Calculated properties

Formula & Symmetry & Case & Theory & Remark & Total magnetic moment per atom [Bohr magnetons per atom] \\
\hline
monoclinic Mn$_{5}$B$_{2}$ (manganese boride) & C2/c & +2% [010] uniaxial strain & r2SCAN meta-GGA & - & 2.21 \\
cubic CrAl intermetallic & Pm$\bar{3}$m & - & DFT (PBEsol) & not the ground state & 1.31 \\